Calculated properties

Task: estimate the r2SCAN result for Au1 C2 S1 Ti4 in P-6m2.
Answer: electrons per atom (filled shells, Ti 3d) 2.8, band centre from the Fermi level (filled shells, Ti 3d) -2.74 eV, electrons per atom (filled shells, Au 5d) 9.6, band centre from the Fermi level (filled shells, Au 5d) -4.72 eV, electrons per atom (filled shells, C 2p) 3.4 and band centre from the Fermi level (filled shells, C 2p) -3.52 eV

Q: What does r2SCAN+U+rVV10 give for Br5 Co1 K2 in I4mm?
A: The electrons per atom (filled shells, K 3p) is 6.0, the band centre from the valence band top (filled shells, K 3p) is -12.71 eV, the electrons per atom (filled shells, Co 3d) is 7.3, the band centre from the valence band top (filled shells, Co 3d) is -3.69 eV, the electrons per atom (filled shells, Br 4p) is 5.5 and the band centre from the valence band top (filled shells, Br 4p) is -1.91 eV.

Task: estimate the r2SCAN result for Al2 Cu2 Nb1 Ta1 in Amm2.
Answer: electrons per atom (filled shells, Ta 5d) 4.1, band centre from the Fermi level (filled shells, Ta 5d) -1.77 eV, electrons per atom (filled shells, Nb 4d) 4.4, band centre from the Fermi level (filled shells, Nb 4d) -1.59 eV, electrons per atom (filled shells, Cu 3d) 9.7 and band centre from the Fermi level (filled shells, Cu 3d) -3.42 eV

Q: What does r2SCAN give for YAuGa5 in P4/mmm?
A: The electrons per atom (filled shells, Ga 4p) is 2.0 and the band centre from the Fermi level (filled shells, Ga 4p) is -3.84 eV.

Task: estimate the r2SCAN result for Hf1 Sb1 in Cmcm.
Answer: electrons per atom (filled shells, Hf 5d) 3.2, band centre from the Fermi level (filled shells, Hf 5d) -2.09 eV, electrons per atom (filled shells, Sb 5s) 1.5, band centre from the Fermi level (filled shells, Sb 5s) -9.76 eV, electrons per atom (filled shells, Sb 5p) 3.5 and band centre from the Fermi level (filled shells, Sb 5p) -3.21 eV

Task: estimate the r2SCAN+rVV10 result for Al1 Cl5 N1 P1 in P-1.
Answer: electrons per atom (filled shells, Al 3p) 0.9, band centre from the valence band top (filled shells, Al 3p) -2.62 eV, electrons per atom (filled shells, P 3p) 1.5, band centre from the valence band top (filled shells, P 3p) -5.57 eV, electrons per atom (filled shells, N 2p) 4.5 and band centre from the valence band top (filled shells, N 2p) -2.73 eV

Task: estimate the r2SCAN result for Au4 Ga3 Ge1 Y2 in P-4m2.
Answer: electrons per atom (filled shells, Y 4d) 2.0, band centre from the Fermi level (filled shells, Y 4d) -2.47 eV, electrons per atom (filled shells, Au 5d) 9.5, band centre from the Fermi level (filled shells, Au 5d) -5.38 eV, electrons per atom (filled shells, Ga 4s) 1.3 and band centre from the Fermi level (filled shells, Ga 4s) -6.91 eV

Q: What does r2SCAN give for Cu1 Mg2 Rh5 Si2 in P4/mbm?
A: The electrons per atom (filled shells, Rh 4d) is 8.6, the band centre from the Fermi level (filled shells, Rh 4d) is -2.69 eV, the electrons per atom (filled shells, Cu 3d) is 9.7, the band centre from the Fermi level (filled shells, Cu 3d) is -2.24 eV, the electrons per atom (filled shells, Si 3p) is 2.8 and the band centre from the Fermi level (filled shells, Si 3p) is -4.73 eV.

Task: estimate the r2SCAN+rVV10 result for Gd2 I2 Te1 in R-3m.
Answer: electrons per atom (filled shells, Gd 5d) 2.2, electrons per atom (filled shells, Gd 4f) 7.1, band centre from the Fermi level (filled shells, Gd 4f) -6.32 eV, electrons per atom (filled shells, Te 5s) 1.6, band centre from the Fermi level (filled shells, Te 5s) -12.85 eV and electrons per atom (filled shells, Te 5p) 4.3

Q: What does r2SCAN give for Au8 In1 Mn2 in C2/m?
A: The electrons per atom (filled shells, Mn 3d) is 5.4, the band centre from the Fermi level (filled shells, Mn 3d) is -3.60 eV, the electrons per atom (filled shells, Au 5d) is 9.7, the band centre from the Fermi level (filled shells, Au 5d) is -4.75 eV, the electrons per atom (filled shells, In 5s) is 1.4 and the band centre from the Fermi level (filled shells, In 5s) is -6.06 eV.

Task: estimate the r2SCAN result for ilmenite-type LiAsO3 in R-3.
Answer: electrons per atom (filled shells, As 4s) 0.7, band centre from the valence band top (filled shells, As 4s) -9.04 eV, electrons per atom (filled shells, As 4p) 1.2, band centre from the valence band top (filled shells, As 4p) -4.96 eV, electrons per atom (filled shells, O 2p) 5.0 and band centre from the valence band top (filled shells, O 2p) -2.20 eV

Q: What does r2SCAN give for Ca2InRuO6 in C2/m?
A: The electrons per atom (filled shells, In 5s) is 0.5, the band centre from the valence band top (filled shells, In 5s) is -6.11 eV, the electrons per atom (filled shells, In 5p) is 0.7, the band centre from the valence band top (filled shells, In 5p) is -4.17 eV, the electrons per atom (filled shells, Ru 4d) is 5.5 and the band centre from the valence band top (filled shells, Ru 4d) is -4.25 eV.

Q: What does r2SCAN give for Al1 Ni1 Ta1 in Imma?
A: The electrons per atom (filled shells, Ta 5d) is 4.1, the band centre from the Fermi level (filled shells, Ta 5d) is -2.05 eV, the electrons per atom (filled shells, Ni 3d) is 8.8, the band centre from the Fermi level (filled shells, Ni 3d) is -2.36 eV, the electrons per atom (filled shells, Al 3p) is 2.5 and the band centre from the Fermi level (filled shells, Al 3p) is -3.71 eV.

Task: estimate the r2SCAN result for Rh2 Y2 Zr1 in Immm.
Answer: electrons per atom (filled shells, Y 4d) 1.9, band centre from the Fermi level (filled shells, Y 4d) -1.98 eV, electrons per atom (filled shells, Zr 4d) 3.0, band centre from the Fermi level (filled shells, Zr 4d) -2.15 eV, electrons per atom (filled shells, Rh 4d) 8.4 and band centre from the Fermi level (filled shells, Rh 4d) -2.79 eV

Q: What does r2SCAN+rVV10 give for B1 Cl3 Cs1 in Pnnm?
A: The electrons per atom (filled shells, Cs 5p) is 6.0, the band centre from the valence band top (filled shells, Cs 5p) is -6.70 eV, the electrons per atom (filled shells, B 2p) is 2.2, the electrons per atom (filled shells, Cl 3p) is 5.4 and the band centre from the valence band top (filled shells, Cl 3p) is -2.42 eV.

Task: estimate the r2SCAN result for Fe3 Rh1 Sc2 in P63/mmc.
Answer: electrons per atom (filled shells, Sc 3d) 1.9, band centre from the Fermi level (filled shells, Sc 3d) -1.88 eV, electrons per atom (filled shells, Fe 3d) 6.7, band centre from the Fermi level (filled shells, Fe 3d) -2.60 eV, electrons per atom (filled shells, Rh 4d) 8.4 and band centre from the Fermi level (filled shells, Rh 4d) -3.07 eV